Relaxed structures from a DFT study of the reaction O-Si(OEt)3* + H2O → O-Si(OH)(OEt)2* + EtOH (co-reactant's ligand exchange; following O-H* + Si(OEt)4 → O-Si(OEt)3* + EtOH; the grafted Si is bonded to two O of the surface) on hydroxylated monoclinic HfO2(-111), with 2.3 terminal OH and 2.3 bridging OH per nm²

They can include metastable forms and reference structures, such as a clean host or a free molecule. Learned potentials proposed many of the starting structures, and made any amorphous part.

A slab (C4H22Hf36O81Si), relaxed in r2SCAN+rVV10 with the first 45 atoms held:
144
Lattice="11.8704 0 0 -4.9449 11.0328 0 0 0 30" pbc="T T F"
H 5.751 0.775 6.004
H 0.148 4.439 6
H 6.411 8.122 6.001
O 6.536 0.742 6.556
O 0.933 4.409 6.553
O 7.196 8.091 6.554
H 7.313 2.317 6.789
H 1.708 5.995 6.787
H -3.897 9.674 6.787
O 7.827 3.063 7.194
O 2.221 6.74 7.193
O -3.384 10.418 7.194
O 10.59 0.437 7.717
O 4.985 4.115 7.717
O -0.62 7.793 7.717
O 4.18 0.523 7.891
O -1.425 4.201 7.891
O 4.84 7.878 7.891
O 1.743 1.992 8.309
Hf 9.5 2.307 8.263
O 8.008 5.67 8.308
Hf 3.895 5.984 8.263
O 2.403 9.348 8.307
Hf -1.71 9.662 8.263
Hf 6.26 0.164 8.485
O 8.253 0.694 8.528
Hf 3.756 2.563 8.468
Hf 0.655 3.841 8.484
O 2.648 4.372 8.528
Hf -1.849 6.241 8.467
Hf 6.92 7.519 8.484
O -2.957 8.05 8.527
Hf 4.416 9.918 8.467
Hf 0.508 0.409 8.787
Hf 6.774 4.087 8.787
Hf 1.168 7.764 8.787
O 5.817 2.115 9.188
O 0.213 5.793 9.187
O 6.478 9.47 9.187
O -0.555 2.245 9.378
O 5.71 5.923 9.378
O 0.105 9.6 9.378
O 8.502 3.201 9.729
O 2.897 6.879 9.728
O -2.708 10.556 9.728
O 3.696 2.761 10.431
O -1.907 6.447 10.438
O 4.361 10.121 10.433
O 6.609 0.144 10.789
O 1.007 3.826 10.787
O 7.282 7.505 10.799
O 0.208 0.296 10.941
O 6.47 3.979 10.936
O 0.864 7.66 10.945
Hf 5.493 1.977 11.29
Hf -0.122 5.662 11.309
Hf 6.153 9.33 11.291
Hf -0.267 2.277 11.541
Hf 5.999 5.96 11.541
O 4.225 0.414 11.622
O -1.383 4.084 11.609
O 4.884 7.771 11.606
Hf 0.388 9.634 11.586
O 9.628 1.674 11.674
Hf 8.512 3.487 11.749
O 4.02 5.365 11.671
Hf 2.902 7.178 11.749
O -1.587 9.034 11.694
Hf -2.688 10.853 11.751
Hf 8.358 0.117 11.98
Hf 2.755 3.805 11.97
Hf -2.824 7.453 12.01
O 1.775 1.793 12.353
O 8.034 5.463 12.358
O 2.426 9.157 12.358
O 7.228 1.945 12.497
O 1.629 5.635 12.504
O -3.97 9.308 12.515
O 4.556 3.016 12.834
O 5.208 10.346 12.848
O -1.057 6.648 12.874
O -0.273 2.545 13.571
O 5.987 6.234 13.574
O 0.354 9.884 13.62
O 8.801 3.485 13.899
O 3.213 7.198 13.91
O -2.386 10.898 13.954
O 2.427 3.684 14.058
O -3.168 7.327 14.11
O 3.094 11.03 14.079
Hf 1.48 1.697 14.501
Hf 7.738 5.349 14.493
Hf 2.106 9.037 14.504
Hf -3.664 9.31 14.731
O 5.597 1.424 14.762
Hf 7.593 1.931 14.805
Hf 4.499 3.255 14.789
O 0.003 5.048 14.808
Hf 1.994 5.609 14.796
O 6.255 8.761 14.778
Hf 5.133 10.573 14.808
Hf -1.104 6.815 14.909
O 0.228 0.111 14.973
Hf -1.268 3.433 15.042
O 6.514 3.786 14.998
Hf 4.999 7.152 15.035
O 0.918 7.43 14.994
Hf -0.595 10.916 15.141
O 9.665 1.562 15.428
O 4.071 5.266 15.415
O -1.554 8.911 15.409
O 9.502 5.247 15.542
O 3.266 1.76 15.554
O 3.922 9.016 15.564
O 0.429 2.694 16.101
O 6.699 6.399 16.103
O 1.166 10.082 16.07
H 0.954 3.443 16.489
H 7.241 7.113 16.5
H 1.668 10.807 16.517
O 7.318 1.383 16.749
O 1.764 4.973 16.73
O -3.62 8.748 16.69
O -1.187 7.357 17.139
O -1.388 10.452 17.133
H 2.591 4.904 17.214
Si -2.054 8.846 17.176
H 8.116 1.359 17.284
H -0.806 4.621 17.688
H 0.493 6.628 18.049
H -1.469 10.95 17.952
C -0.574 6.685 18.265
H -2.22 5.298 18.526
C -1.13 5.297 18.481
O -2.213 8.983 18.842
H 8.577 7.224 19.096
H -0.732 7.314 19.139
H -0.737 4.899 19.419
H 7.701 8.715 19.423
C -3.195 8.226 19.536
C -2.818 8.118 20.997
H -1.873 7.586 21.12
H -2.708 9.111 21.435
H 8.281 7.578 21.55
